First-principles data

Within DFT (r2SCAN), tetragonal Ni15GaGe4 in P4/mmm is found to have a states at the Fermi level per eV per atom of its element (Ni 3d) of 0.67, a states at the Fermi level per eV per atom of its element (Ga 4s) of 0.009, a states at the Fermi level per eV per atom of its element (Ga 4p) of 0.047, a states at the Fermi level per eV per atom of its element (Ge 4s) of 0.002 and a states at the Fermi level per eV per atom of its element (Ge 4p) of 0.063.

Sr2Cu3AuGa4 in P-4m2 was studied in DFT (r2SCAN), where its states at the Fermi level per eV per atom of its element (Sr 4d) equals 0.51, its states at the Fermi level per eV per atom of its element (Cu 3d) equals 0.11, its states at the Fermi level per eV per atom of its element (Au 5d) equals 0.11, its states at the Fermi level per eV per atom of its element (Ga 4s) equals 0.050 and its states at the Fermi level per eV per atom of its element (Ga 4p) equals 0.57.

trigonal Hf3TiSb2P2 in P3m1 was studied in DFT (r2SCAN), where its states at the Fermi level per eV per atom of its element (Hf 5d) equals 0.42, its states at the Fermi level per eV per atom of its element (Ti 3d) equals 0.54, its states at the Fermi level per eV per atom of its element (Sb 5s) equals 0.006, its states at the Fermi level per eV per atom of its element (Sb 5p) equals 0.043 and its states at the Fermi level per eV per atom of its element (P 3p) equals 0.023.

tetragonal MgHf2Ir2 in P4/mbm was studied in DFT (r2SCAN), where its states at the Fermi level per eV per atom of its element (Hf 5d) equals 0.69 and its states at the Fermi level per eV per atom of its element (Ir 5d) equals 0.29.

Within DFT (r2SCAN), monoclinic Ca3Ir2Si4 in C2/m is found to have a states at the Fermi level per eV per atom of its element (Ca 3d) of 0.39, a states at the Fermi level per eV per atom of its element (Ir 5d) of 0.42 and a states at the Fermi level per eV per atom of its element (Si 3p) of 0.36.

orthorhombic Sr3Ag9Zn2 in Immm was studied in DFT (r2SCAN), where its states at the Fermi level per eV per atom of its element (Sr 4d) equals 0.50, its states at the Fermi level per eV per atom of its element (Ag 4d) equals 0.030 and its states at the Fermi level per eV per atom of its element (Zn 3d) equals 0.005.

Within DFT (r2SCAN), tetragonal BaCaRh2N2 in P-4m2 is found to have a states at the Fermi level per eV per atom of its element (Ba 5d) of 0.21, a states at the Fermi level per eV per atom of its element (Ca 3d) of 0.15, a states at the Fermi level per eV per atom of its element (Rh 4d) of 0.56 and a states at the Fermi level per eV per atom of its element (N 2p) of 0.28.

cubic ScNi4Sb in F-43m was studied in DFT (r2SCAN), where its states at the Fermi level per eV per atom of its element (Sc 3d) equals 0.18, its states at the Fermi level per eV per atom of its element (Ni 3d) equals 0.67, its states at the Fermi level per eV per atom of its element (Sb 5s) equals 0.004 and its states at the Fermi level per eV per atom of its element (Sb 5p) equals 0.30.

orthorhombic SrCaCuAu in Amm2 was studied in DFT (r2SCAN), where its states at the Fermi level per eV per atom of its element (Sr 4d) equals 0.72, its states at the Fermi level per eV per atom of its element (Ca 3d) equals 0.52, its states at the Fermi level per eV per atom of its element (Cu 3d) equals 0.059 and its states at the Fermi level per eV per atom of its element (Au 5d) equals 0.052.

tetragonal Pd4Zn3Si in I4/mmm was studied in DFT (r2SCAN), where its states at the Fermi level per eV per atom of its element (Pd 4d) equals 0.27, its states at the Fermi level per eV per atom of its element (Zn 3d) equals 0.007 and its states at the Fermi level per eV per atom of its element (Si 3p) equals 0.52.

SrZn2GaAl in Imm2 was studied in DFT (r2SCAN), where its states at the Fermi level per eV per atom of its element (Sr 4d) equals 0.41, its states at the Fermi level per eV per atom of its element (Zn 3d) equals 0.009, its states at the Fermi level per eV per atom of its element (Ga 4s) equals 0.025, its states at the Fermi level per eV per atom of its element (Ga 4p) equals 0.41 and its states at the Fermi level per eV per atom of its element (Al 3p) equals 0.28.

Within DFT (r2SCAN), tetragonal Y4Au3In in P4/mmm is found to have a states at the Fermi level per eV per atom of its element (Y 4d) of 0.67, a states at the Fermi level per eV per atom of its element (Au 5d) of 0.089, a states at the Fermi level per eV per atom of its element (In 5s) of 0.028 and a states at the Fermi level per eV per atom of its element (In 5p) of 0.59.

trigonal Ba6RhAgAu in P-31c was studied in DFT (r2SCAN), where its states at the Fermi level per eV per atom of its element (Ba 5d) equals 0.60, its states at the Fermi level per eV per atom of its element (Rh 4d) equals 0.12, its states at the Fermi level per eV per atom of its element (Ag 4d) equals 0.011 and its states at the Fermi level per eV per atom of its element (Au 5d) equals 0.016.

Within r2SCAN+rVV10, Hg3Se2S in Cc is found to have a states at the Fermi level per eV per atom of its element (Hg 5d) of 0.002, a states at the Fermi level per eV per atom of its element (Se 4p) of 0.011 and a states at the Fermi level per eV per atom of its element (S 3p) of 0.009.

Within DFT (r2SCAN), tetragonal CaPd2As2 in P4/nmm is found to have a states at the Fermi level per eV per atom of its element (Ca 3d) of 0.25, a states at the Fermi level per eV per atom of its element (Pd 4d) of 0.32, a states at the Fermi level per eV per atom of its element (As 4s) of 0.045 and a states at the Fermi level per eV per atom of its element (As 4p) of 0.43.

HfZrCTe in R3m was studied in DFT (r2SCAN), where its states at the Fermi level per eV per atom of its element (Hf 5d) equals 0.27, its states at the Fermi level per eV per atom of its element (Zr 4d) equals 0.27, its states at the Fermi level per eV per atom of its element (C 2p) equals 0.044, its states at the Fermi level per eV per atom of its element (Te 5s) equals 0.007 and its states at the Fermi level per eV per atom of its element (Te 5p) equals 0.025.

Within DFT (r2SCAN), La12ZrCo7 in R-3 is found to have a states at the Fermi level per eV per atom of its element (La 5d) of 0.95, a states at the Fermi level per eV per atom of its element (La 4f) of 0.096, a states at the Fermi level per eV per atom of its element (Zr 4d) of 0.96 and a states at the Fermi level per eV per atom of its element (Co 3d) of 0.45.

Fr2NaAu2 in C2/c was studied in DFT (r2SCAN), where its states at the Fermi level per eV per atom of its element (Au 5d) equals 0.017.

rhombohedral CaMg2Au2Zn2 in R-3m was studied in DFT (r2SCAN), where its states at the Fermi level per eV per atom of its element (Ca 3d) equals 0.53, its states at the Fermi level per eV per atom of its element (Au 5d) equals 0.043 and its states at the Fermi level per eV per atom of its element (Zn 3d) equals 0.006.

Ti3Nb2Rh in Cmmm was studied in DFT (r2SCAN), where its states at the Fermi level per eV per atom of its element (Ti 3d) equals 1.01, its states at the Fermi level per eV per atom of its element (Nb 4d) equals 1.07 and its states at the Fermi level per eV per atom of its element (Rh 4d) equals 0.22.

Y2PdAl8 in P4/mmm was studied in DFT (r2SCAN), where its states at the Fermi level per eV per atom of its element (Y 4d) equals 0.43, its states at the Fermi level per eV per atom of its element (Pd 4d) equals 0.11 and its states at the Fermi level per eV per atom of its element (Al 3p) equals 0.19.

Within DFT (r2SCAN), monoclinic Ca2MgScSe4 in P2/m is found to have a states at the Fermi level per eV per atom of its element (Ca 3d) of 0.28, a states at the Fermi level per eV per atom of its element (Sc 3d) of 1.76 and a states at the Fermi level per eV per atom of its element (Se 4p) of 0.034.

orthorhombic PuRuB4 in Cmmm was studied in DFT (r2SCAN), where its states at the Fermi level per eV per atom of its element (Pu 6d) equals 0.11, its states at the Fermi level per eV per atom of its element (Pu 5f) equals 1.39, its states at the Fermi level per eV per atom of its element (Ru 4d) equals 0.29 and its states at the Fermi level per eV per atom of its element (B 2p) equals 0.058.

orthorhombic MgRh2Pt in Imma was studied in DFT (r2SCAN), where its states at the Fermi level per eV per atom of its element (Rh 4d) equals 1.00 and its states at the Fermi level per eV per atom of its element (Pt 5d) equals 0.47.